Simulation summary

a free-standing (100) film of 8 cation layers cut from tetragonal (P42/nmc) ZrO2, indexed on a 3.6 × 3.6 × 5.2 Å cell, in-plane lattice relaxed, with areas as cut, bare | r2SCAN+rVV10 (remark: not checked against measurements; the film left that phase as it relaxed, and what it became depends on the search; the k-mesh can miss a band edge) | VBM depth below the mean vacuum level of the two faces 6.86 eV | average electron affinity (EA) of the top and bottom surfaces 2.46 eV | theoretical electronic band gap (counting any surface states) 4.40 eV